DFT results

When the initial uptake of RuO4 after the inhibitor 1,3-dimethylimidazol-2-ylidene (100 Pa; a layer with a one-molecule gap in each cell wherever it stays) on bare TiN(100) versus amorphous Si3N4 with 4.3 NH2 and 4.3 NH per nm² (precursor at 10 Pa) is calculated with transition-state theory on optB88-vdW//r²SCAN+rVV10 (no better than guessing on published processes) (remark: r2SCAN+rVV10 missed its lab check on sticking probabilities; first steps on ideal surfaces, not a film's selectivity; one patch of a glass that a learned potential made; the slab has a lower form; this approach missed its lab check on selectivity; uptake on TiN(100) may be too high), the base-10 logarithm of the TiN(100)-to-Si3N4 uptake rate ratio at 150 °C is 7.9 and the base-10 logarithm of the TiN(100)-to-Si3N4 uptake rate ratio at 250 °C is 7.3.